Calculated properties

Ir in Fm-3m, Si solute atom at the (111) surface, unreconstructed stepped (332) surface, 12.5 Å wide terraces, close-packed B steps with triangular microfacets, one step-edge Ir replaced by Si every 8.1 Å along the edge
functional: PBEsol
remark: converged only to about 0.04 eV
change in work function (Φ − Φ_clean): -0.04 eV

RuAl in Pm-3m, adsorbed atomic O on the (110) surface, unreconstructed, with the step along [1-11], on the vicinal (5 4 -1) surface with terraces 10.9 Å wide, one O per 10.3 Å of step, with O at the step, bonded to 1 Al of the step's edge, 1 Ru of the step's edge and 1 Ru of the terrace
functional: PBEsol
remark: converged only to about 0.04 eV
change in work function (Φ − Φ_clean): 0.15 eV

Ru in P63/mmc, solute Mn on the (0001) surface, unreconstructed, with the A step (close-packed, with a square microfacet), on the vicinal (01-19) surface with terraces 10.5 Å wide on average, between A and B steps in turn, one Mn per 8.1 Å of step, with Mn as an adatom on the terrace, in an hcp hollow
functional: PBEsol
remark: converged only to about 0.04 eV
change in work function (Φ − Φ_clean): -0.25 eV

Pt in Fm-3m, Co solute atom at the (111) surface, surface: vicinal (332) (unreconstructed), step: B (close-packed, triangular microfacet), terrace width: 12.8 Å, line density: 1 Co/8.3 Å of step, site: substitutional Co_Pt (top layer, mid-terrace)
functional: PBEsol
remark: converged only to about 0.04 eV
change in work function (Φ − Φ_clean): 0.07 eV